Calculated properties

r²SCAN+rVV10 run on Si(111), with one H on each top Si atom, reaction Si-H* + Si2Cl6 → Si-Si(SiCl3)Cl2* + HCl (ligand exchange on a hydrogen-ended surface; SiCl3 = trichlorosilyl), 1.15 nm² cell finished: length of the new Si-Si bond in the product = 2.37 Å